When the band of the Si-H stretch of SiH bonded to two N and O (one mode per cell) at the reacting site after the step O-SiMe3* + SiH(NMe2)3 → O-SiH(NMe2)2* + SiMe3(NMe2) (earlier: SiMe3(NMe2) binds at O-H and loses NMe2 as HNMe2) on α-cristobalite SiO2(101) with 4.9 single silanols per nm² (1.6 nm² cell) is calculated with rev-vdW-DF2 (remark: not checked against measurements; the product may have lower forms), the infrared intensity (per cell, field normal to the surface) is 0.1 km/mol.